Simulation summary

## TaPt2 (Immm), +2.4% shear strain between [100] and [010]
PET-MAD-S 1.6 (machine-learned potential) results
remark: without LO-TO splitting
highest-frequency Γ mode without LO–TO splitting: 167 cm-1

## monoclinic ScNa₂AsS₄ (P2/m)
DFT (LDA) results
cell volume per atom: 19.1 A^3/atom